monoclinic HfO2 (-111) surface after fluorination (18.3 × 10¹⁴ F atoms/cm²), surface Hf atom (bonded to 3 O and 4 F, and to O of the adsorbate; 2.2 Å below the adsorbate-free surface's top heavy atom) beside intact adsorbed O3, coverage 0.76 per nm² by r²SCAN+rVV10 (remark: the surface is metastable, as it has a lower form) => minimum Hf–O bond length 1.96 Å, longest Hf–O bond 2.26 Å, minimum Hf–F bond length 2.04 Å, longest Hf–F bond 2.37 Å, Hf(surface)-O(adsorbate) bond distance 2.60 Å